Calculated properties

We ran r2SCAN+rVV10 on ethanol adsorbed on clean (0001) surface of cobalt (lateral cell area: 0.84 nm²) and found that its nearest-neighbor distance from the molecule's O to surface Co is 2.12 Å and its net molecular charge in the adsorbed state (Bader partitioning) is 0.00 e.